When the (010) surface of Sc3BiS6 [P21/m] (3.8 Å film) is calculated with PET-MAD-S 1.6 (machine-learned potential), the surface energy is 0.40 J/m2.

When the (11-20) surface of AgCu2 [P-3m1] (6.7 Å film) is calculated with DFT-HSE06, the work function is 4.10 eV.

We ran DFT-PBEsol on CoPtCuAl5 [P4mm] and found that its volume is 13.7 Å³/atom.

When I-site Te (Te_I) (1-fold site) in rhombohedral AgTl2I3 [R-3] (substituted fraction x = 1/18) is calculated with MACE-MPA-0 (machine-learned potential), the substitution energy is 1.45 eV.

We ran DFT-r2SCAN on a neutral In antisite on the Ga site (In_Ga) (site 2 of 2) in orthorhombic InGa3As2Sb2 [Cmm2] (pure-element reservoirs, 32-atom supercell) and found that its defect formation energy is 0.07 eV.

We ran MACE-MPA-0 (machine-learned potential) on hexagonal Cd3Y3Au2Ag [P-62m] and found that its elastic constant C44 is 37.78 GPa, its highest zone-centre vibration of the computed cell is 135.4 cm⁻¹, its Poisson's ratio (Hill average) is 0.341, its longitudinal speed of sound in a polycrystal is 3.447 km/s, its transverse speed of sound in a polycrystal is 1.695 km/s and its elastic Debye temperature is 198.5 K.

When the (100) surface of MoPt2 [Immm] (6.9 Å film) is calculated with DFT-r2SCAN, the work function is 4.91 eV.

Measurements on WO2 (P21/c) find a work function of 4.95 eV. When the (101) surface of rutile WO2 [P42/mnm] (9.4 Å film) is calculated with DFT-r2SCAN, the work function is 3.90 eV.

We ran DFT-r2SCAN on tetragonal ScMo2In4 [I4/mmm] and found that its bulk modulus is 120 GPa.

We ran optB88-vdW on a neutral Sc vacancy (next to 6 N) in Sc3SnCN [P-3m1] (36-atom cell) (remark: doubtful) and found that its density of states within about 0.4 eV of the Fermi level is 0.351 states/eV per atom.

We ran r2SCAN+rVV10 on a (110)-oriented surface of cubic MgYNiCu [F-43m] (9.2 Å thick) (remark: doubtful: the k-mesh, or the interpolation on it, may be too coarse) and found that its density of states within about 0.2 eV of the Fermi level is 0.708 states/eV per atom.

We ran DFT-HSE06 on a (11-20)-oriented surface of rhombohedral SnGe8C [R3m] (3.9 Å thick) (remark: doubtful) and found that its electron affinity is 4.32 eV.